DFT results

[PET-OMAD-S (machine-learned potential)] ordered In0.5Al1.5Ru (space group P4/mmm, #123) (remark: doubtful: it relaxed to a cell whose proportions differ from the given one's by over 8%): ΔH_f = -0.44 eV/atom
[r²SCAN] RbAgF5 (space group C2/m, #12) (remark: without LO-TO splitting): highest optical phonon frequency at Γ = 609 cm⁻¹